Compound  Symmetry  Case  Functional  Magnetic moment [μB per atom]
Fe2PBr  P4mm  spins ferromagnetic  LDA (VWN)  1.1